transition-state theory on ωB97M-V//r2SCAN+rVV10 predicts that the reaction Ru(EtCp)* + H2 → RuH(EtCp)* + H* (with that H on an atom that held the fragment) on methylated amorphous SiO2 (a model of SiOCH), with 2.8 Si-CH3 and 1.4 OH per nm², carrying the product of O-H* + Ru(EtCp)2 → O-Ru(EtCp)* + EtCpH (1.45 nm² cell, gas at 10 Pa) (remark: not checked against measurements; one patch of a glass that a learned potential made; the precursor's own reaction is doubtful; the product can fall back, so it assumes a further step that takes 1 s; the slab may have a lower form) has a log10 of the net rate per site in s⁻¹, ignoring competing reactions (150 °C) of -15.3, a log10 of the net rate per site in s⁻¹, ignoring competing reactions (250 °C) of -14.3, a log10 of the net rate per site in s⁻¹, ignoring competing reactions (350 °C) of -13.7 and a log10 of the net rate per site in s⁻¹, ignoring competing reactions (450 °C) of -13.2.